First-principles data

CaO6SnY2 (space group P1, #1) by GGA-PBE => formation energy -2.91 eV/atom